{"formula": "cesium dimolybdate (Cs₂Mo₂O₇)", "sg": "C2/m, No. 12", "xc": "r2SCAN+rVV10", "m*_DOS (electrons) [m_0]": 4.9, "conduction-band effective DOS at room temperature [cm⁻³]": 2.7e+20, "energy distance from the lowest conduction band to the next [eV]": 0.05, "hole effective mass m_h* [m_0]": 4.3, "m_dh* [m_0]": 6.6, "effective density of states in the valence band at room temperature [cm⁻³]": 4.3e+20}
{"formula": "C₇H₄Cl₄FGaO", "sg": "P2₁/m, No. 11", "xc": "r2SCAN+rVV10", "m*_DOS (electrons) [m_0]": 3.5, "conduction-band effective DOS at room temperature [cm⁻³]": 1.7e+20, "energy distance from the lowest conduction band to the next [eV]": 0.09, "hole effective mass m_h* [m_0]": 4.6, "m_dh* [m_0]": 5.7, "effective density of states in the valence band at room temperature [cm⁻³]": 3.4e+20}
{"formula": "WCrO₄", "sg": "Cmmm, No. 65", "xc": "r2SCAN+U", "m*_DOS (electrons) [m_0]": 1.3, "conduction-band effective DOS at room temperature [cm⁻³]": 3.9e+19, "energy distance to the next-lowest conduction band with the same spin orientation [eV]": 1.49, "absolute energy difference between the majority- and minority-spin conduction band edges [eV]": 1.07, "hole effective mass m_h* [m_0]": 0.88, "m_dh* [m_0]": 3.6}
{"formula": "C9H21O4P", "sg": "P63", "xc": "r2SCAN+rVV10", "m*_DOS (electrons) [m_0]": 8.0, "conduction-band effective DOS at room temperature [cm⁻³]": 5.7e+20, "energy distance from the lowest conduction band to the next [eV]": 0.27, "hole effective mass m_h* [m_0]": 5.0, "m_dh* [m_0]": 10, "effective density of states in the valence band at room temperature [cm⁻³]": 8.1e+20}
{"formula": "AuAcAsH", "sg": "P3m1, No. 156", "xc": "r2SCAN meta-GGA", "m*_DOS (electrons) [m_0]": 0.36, "conduction-band effective DOS at room temperature [cm⁻³]": 5.4e+18, "energy distance from the lowest conduction band to the next [eV]": 2.41, "hole effective mass m_h* [m_0]": 0.17, "m_dh* [m_0]": 0.38, "effective density of states in the valence band at room temperature [cm⁻³]": 5.8e+18}
{"formula": "cubic perovskite HgCsF₃", "xc": "r2SCAN meta-GGA", "m*_DOS (electrons) [m_0]": 0.36, "conduction-band effective DOS at room temperature [cm⁻³]": 5.3e+18, "hole effective mass m_h* [m_0]": 0.90, "m_dh* [m_0]": 6.1, "effective density of states in the valence band at room temperature [cm⁻³]": 3.8e+20, "splitting of the top two valence bands [eV]": 0.00}
{"formula": "rubidium auride (RbAu)", "sg": "Pm-3m, No. 221", "xc": "r2SCAN meta-GGA", "m*_DOS (electrons) [m_0]": 0.68, "conduction-band effective DOS at room temperature [cm⁻³]": 1.4e+19, "energy distance from the lowest conduction band to the next [eV]": 4.33, "hole effective mass m_h* [m_0]": 0.20, "m_dh* [m_0]": 0.19, "effective density of states in the valence band at room temperature [cm⁻³]": 2.1e+18}
{"formula": "BiGa₂O₆As", "sg": "C2/c, No. 15", "xc": "r2SCAN meta-GGA", "m*_DOS (electrons) [m_0]": 0.56, "conduction-band effective DOS at room temperature [cm⁻³]": 1e+19, "energy distance from the lowest conduction band to the next [eV]": 1.32, "hole effective mass m_h* [m_0]": 4.4, "m_dh* [m_0]": 5.5, "effective density of states in the valence band at room temperature [cm⁻³]": 3.2e+20}
{"formula": "RaNaSb", "sg": "P-62m, No. 189", "xc": "r2SCAN+rVV10", "m*_DOS (electrons) [m_0]": 0.28, "conduction-band effective DOS at room temperature [cm⁻³]": 3.7e+18, "energy distance from the lowest conduction band to the next [eV]": 0.02, "hole effective mass m_h* [m_0]": 0.33, "m_dh* [m_0]": 0.45, "effective density of states in the valence band at room temperature [cm⁻³]": 7.7e+18}
{"formula": "PaGaCl₅", "sg": "C2/c, No. 15", "xc": "r2SCAN+rVV10", "m*_DOS (electrons) [m_0]": 21, "conduction-band effective DOS at room temperature [cm⁻³]": 2.5e+21, "energy distance to the next-lowest conduction band with the same spin orientation [eV]": 0.12, "m_dh* [m_0]": 29, "effective density of states in the valence band at room temperature [cm⁻³]": 4e+21, "valence-band separation E_v1 − E_v2 within the VBM spin channel [eV]": 1.95}
{"formula": "Fe₂Sr₂LiN₃", "sg": "C2/c, No. 15", "xc": "r2SCAN meta-GGA", "m*_DOS (electrons) [m_0]": 4.1, "conduction-band effective DOS at room temperature [cm⁻³]": 2.1e+20, "energy distance to the next-lowest conduction band with the same spin orientation [eV]": 0.26, "hole effective mass m_h* [m_0]": 0.95, "m_dh* [m_0]": 1.8, "effective density of states in the valence band at room temperature [cm⁻³]": 5.9e+19}
{"formula": "C₆H₁₆F₆N₂OTi", "sg": "P-1, No. 2", "xc": "r2SCAN+rVV10", "m*_DOS (electrons) [m_0]": 24, "conduction-band effective DOS at room temperature [cm⁻³]": 3e+21, "energy distance from the lowest conduction band to the next [eV]": 0.05, "m_dh* [m_0]": 22, "effective density of states in the valence band at room temperature [cm⁻³]": 2.7e+21, "splitting of the top two valence bands [eV]": 0.00}